Calculated properties

At the r2SCAN+rVV10 level, ordered Sr₀.₇₅Ca₀.₂₅O in #65 shows a net magnetization of 0.00 μB/atom.

According to PBE, Cr2Ru2C in P-3m1 has a net magnetization of 0.00 μB/atom.